{"formula": "CoNiCu3", "sg": "Cm", "xc": "DFT (LDA)", "total magnetic moment per atom [μ_B/atom]": 0.30}
{"formula": "orthorhombic scandium iron carbide (Sc3FeC4)", "sg": "No. 71", "case": "(010) slab, film thickness 10.8 Å", "xc": "DFT-r2SCAN", "remark": "doubtful", "total magnetic moment per atom [μ_B/atom]": 0.21}
{"formula": "hexagonal FeIrGa intermetallic", "sg": "No. 189", "xc": "DFT-PBEsol", "total magnetic moment per atom [μ_B/atom]": 0.99}
{"formula": "orthorhombic vanadium niobium molybdenum telluride (V2NbMoTe8)", "sg": "No. 25", "xc": "DFT (LDA)", "total magnetic moment per atom [μ_B/atom]": 0.15}